Simulation summary

r2SCAN+rVV10 run on Y3AuS (space group Pnma) finished: total DOS at the Fermi energy calculated with SOC = 0.43 per eV per atom
r2SCAN run on B2 LuHg finished: total DOS at the Fermi energy calculated with SOC = 0.51 per eV per atom
r2SCAN run on YMgAu6 (space group C2/m) finished: total DOS at the Fermi energy calculated with SOC = 0.35 per eV per atom
r2SCAN+rVV10 run on Ag2SiTe4 (space group I-42m) finished: total DOS at the Fermi energy calculated with SOC = 0.59 per eV per atom